Zr2Os3Sb2 (space group R3m) was studied in Meep, on r2SCAN with the gap of HSE06, where its wire-grid extinction ratio at 365 nm equals 50.3 dB and its wire-grid transmittance at 365 nm equals 58 %.
In2BiTe (space group P4/mmm) was studied in r2SCAN meta-GGA, where its formation energy equals -0.20 eV per atom.
Experimentally, Al0.5Ga0.5As (alloy, F-43m) has a thermal conductivity of 11 W/(m K) (alloy). Within r2SCAN meta-GGA, CuPt-ordered GaAlAs2 (temperature: 300) is found to have a lattice thermal conductivity in its best direction at 300 K by the Boltzmann equation in r2SCAN of 45.19 W/(m K), a mean lattice thermal conductivity with one isotope of each element at 300 K by the Boltzmann equation in r2SCAN of 43.68 W/(m K), a share of the heat-carrying phonons' scattering that is by four-phonon collisions at 300 K by the Boltzmann equation in r2SCAN of 10.1 %, a free path beyond which half of the heat is carried at 300 K by the Boltzmann equation in r2SCAN of 183.4 nm, a lattice thermal conductivity along a at 300 K by the Boltzmann equation in r2SCAN of 45.19 W/(m K) and a lattice thermal conductivity along b at 300 K by the Boltzmann equation in r2SCAN of 45.19 W/(m K).
Within r2SCAN meta-GGA, the (001) surface plane of Be3Ge2O7 (space group P21) is found to have a surface energy of 0.53 J/m².
Within r2SCAN+rVV10, GaSiSe (space group R-3m) is found to have a volume of 23.2 Å³ per atom.
Within r2SCAN meta-GGA, ZnAlP2N5 (space group Cm) is found to have a formation energy of -0.69 eV per atom.
D03 Ta3W was studied in Ziman's formula (on r2SCAN's electron-phonon coupling, with PBEsol's spin-orbit correction), where its rise of the phonon-limited resistivity with temperature at 300 K in r2SCAN, with any correction for spin-orbit coupling equals 0.355 % per K.
half-Heusler HfPtGe was studied in r2SCAN meta-GGA, where its density equals 12.82 g/cm³, its energy above competing phases equals -242 meV/atom and its cohesive energy equals 6.38 eV/atom.